We ran LDA on NaLi4NBr2 (R-3m) (remark: doubtful: it includes the strain energy of another functional's geometry) and found that its formation energy from the elements is -1.18 eV atom⁻¹.